{"compound": "strontium hexafluorozirconate", "space_group": "Fm-3m, #225", "method": "r²SCAN", "remark": "doubtful", "hole mass (harmonic mean over directions) [m_e]": 6.112}